Calculated properties

Pt2Ag3 in R-3m, (10-11) surface, 9.6 Å film
functional: optB88-vdW
work function Φ: 5.04 eV

intermetallic La5Ag4Cu(101) surface in P4/mmm, 14.5 Å film
functional: BEEF-vdW
work function Φ: 3.36 eV

Zr2TiTe6 (zirconium titanium telluride), Ti_Zr^{×} in a sheet, 27-atom cell
functional: r2SCAN+SOC
work function Φ: 5.01 eV

CaRuIrSi2 (calcium ruthenium iridium silicide) in I-4m2, (100) slab, 4.1 Å film
functional: rev-vdW-DF2
work function Φ: 4.35 eV

intermetallic Nb2W5(0001) surface in R-3m, 6.4 Å film
functional: HSE
work function Φ: 4.28 eV

MgYPd, (001) film, about 13 Å thick (on the ordered crystal's own axes), with La for the outermost Y
functional: GGA-PBEsol
work function Φ: 2.76 eV

ordered Ba2.5Ca0.5Mg2(101) surface in P4/mmm, 4.2 Å film
functional: r2SCAN+SOC
work function Φ: 2.63 eV

intermetallic Au5In(110) surface in P2/m, 5.7 Å film
functional: r2SCAN+D3(BJ)+SOC
remark: doubtful: the cells may differ in a second way, such as a distortion that only some of them made, so their differences needn't come from the stated change
work function Φ: 4.86 eV